Computed values

Bi4Ge3O12 (I-43d) was studied in r²SCAN (remark: signs depend on the cell's orientation), where its Pockels coefficient (r41) equals -0.94 pm/V.
anhydrous beryllium sulfate (BeSO4) (I-4, no. 82) was studied in r²SCAN (remark: signs depend on the cell's orientation), where its Pockels coefficient (r63) equals -0.56 pm/V, its Pockels coefficient (r41) equals -0.51 pm/V, its Pockels coefficient (r13) equals -0.34 pm/V and its Pockels coefficient (r51) equals -0.24 pm/V.
Ba2MgBiSb (Cmc21) was studied in r²SCAN and r²SCAN+rVV10 (remark: signs depend on the cell's orientation), where its Pockels coefficient (r23) equals 2.21 pm/V, its Pockels coefficient (r42) equals 1.64 pm/V, its Pockels coefficient (r33) equals -1.09 pm/V, its Pockels coefficient (r13) equals 0.75 pm/V and its Pockels coefficient (r51) equals 0.18 pm/V.
LaTiSbO6 (P312, no. 149) was studied in r²SCAN (remark: signs depend on the cell's orientation), where its Pockels coefficient (r22) equals -2.89 pm/V and its Pockels coefficient (r41) equals -1.88 pm/V.
KAg2PS4 (I-42m, no. 121) was studied in r²SCAN (remark: signs depend on the cell's orientation), where its Pockels coefficient (r41) equals 4.47 pm/V and its Pockels coefficient (r63) equals 3.77 pm/V.
cesium tetraperoxotantalate(V) (Cs3Ta(O2)4) (I-42m, no. 121) was studied in r²SCAN (remark: signs depend on the cell's orientation), where its Pockels coefficient (r63) equals 1.56 pm/V and its Pockels coefficient (r41) equals 0.60 pm/V.
orthorhombic magnesium tin nitride was studied in r²SCAN (remark: signs depend on the cell's orientation), where its Pockels coefficient (r33) equals 2.06 pm/V, its Pockels coefficient (r23) equals -0.76 pm/V, its Pockels coefficient (r42) equals -0.50 pm/V, its Pockels coefficient (r13) equals -0.42 pm/V and its Pockels coefficient (r51) equals -0.26 pm/V.
CsLiSO3·2H2O (Cm, no. 8) was studied in r²SCAN (remark: signs depend on the cell's orientation), where its Pockels coefficient (r13) equals 0.71 pm/V, its Pockels coefficient (r51) equals 0.59 pm/V, its Pockels coefficient (r31) equals 0.36 pm/V and its Pockels coefficient (r53) equals 0.26 pm/V.